Simulation summary

When the 24 Ga atoms in amorphous InGaZnO4 quenched at 270 K/ps (defect-free, quenched sample 7) is calculated with LAK on r²SCAN geometries (remark: such values missed their lab check; a learned potential made the glass), the mean absolute ⁷¹Ga quadrupolar coupling constant C_Q over all sites is 17.2 MHz, the average magnitude of C_Q(⁷¹Ga) for the 18 Ga atoms bonded to 4 O is 18.1 MHz and the average magnitude of C_Q(⁷¹Ga) for the 6 Ga atoms bonded to 5 O is 14.4 MHz.